Calculated properties

vdW-DF3-opt2 run on Ho2Zn (I4/mmm) (remark: 4f moments left out) finished: magnetization M = 0.00 μ_B/atom